First-principles data

MACE-MPA-0 (machine-learned potential) gives Zr2ZnSi (zirconium zinc silicide) (P4/mmm) a bulk elastic modulus of 107 GPa.

GGA-PBEsol predicts that Ca2TiO4 (calcium titanium oxide) (I4/mmm) has a wavenumber of the lowest-lying optical phonon at the Brillouin zone centre (negative if imaginary) of -38.27 cm-1.

AM05 predicts that CaBi2HfO6 (calcium bismuth hafnium oxide) (R3) (at p = 6 GPa) has a relative permittivity εr (electronic contribution, averaged over directions) of 5.696, a n∞ (orientational average) of 2.387 and a linear birefringence (e-ray index minus o-ray index) of -0.082.

PET-OMat-S (machine-learned potential) gives AgHg2BS4 (I-4) (on the lattice of AgHg2BSe4) a wavenumber of the lowest-lying optical phonon at the Brillouin zone centre (negative if imaginary) of 10.49 cm-1.

LDA gives Bi3AsS3Te3 (Pm) (remark: doubtful: it includes the strain energy of another functional's geometry) a heat of formation of -0.23 eV per atom.

PET-OMat-S (machine-learned potential) predicts that ReWCr10 (C2/m) has a bulk elastic modulus of 227 GPa.

r²SCAN gives Zn3SeTe2 (Imm2) an effective mass of electrons of 0.12 m₀.

DSH gives SrAs2O6 (C2/m) (with the lattice vectors of SrV2O6) a theoretical minimum direct band gap of 5.468 eV.